First-principles data

We ran r²SCAN on La₃Mg₇Ir₄ (C2/m) and found that its elastic modulus c46 is 8.6 GPa. When Ba₄AsSeI₂ (P2/m) is calculated with r²SCAN+rVV10, the density of states at the Fermi level with spin-orbit coupling is 0.32 per eV per atom. We ran r²SCAN on HfCu₂Ga₂ (P4/nmm) and found that its computed electronic band gap Eg with SOC included is 0.00 eV. We ran r²SCAN on KAg₂F₃ (Cmc2₁) and found that its minimum Ag–F interatomic distance is 2.27 angstrom and its minimum K–F interatomic distance is 2.64 angstrom.